Computed values

crystal  space group  case  theory  remark  result
AgNO3  R3c  Ho on Ag's site  HSE06  further charges may be stable; 4f levels left out  transition level above valence band (+2/+1) 1.87 eV; transition level below conduction band (+2/+1) 1.71 eV
Ba$_2$MnS$_3$  Pnma  (0 0 1) slab, terminated by Mn over S, from the bulk band edges  r²SCAN+rVV10  -  ionization energy 5.01 eV
TeF4  P212121  (102) surface, ending in half a plane of F over F (out of Te2F3), Te (out of Te2F3), F, half a plane of F and F, from the bulk band edges  HSE06  -  electron affinity 3.59 eV
KNOF$_2$  Pnma  (0 0 1) slab, terminated by O over N, 2 F, K and O  r2SCAN  -  outer atoms move out from slab middle (O) -0.28 Å